PBEsol gives GaIn₂Sb₃ [P3m1] an electronic DOS in a window of about ±0.2 eV centered on the Fermi energy of 0.045 states/eV per atom. r2SCAN predicts that PtGe [I4̄m2] has an electronic DOS in a window of about ±0.2 eV centered on the Fermi energy of 0.489 states/eV per atom.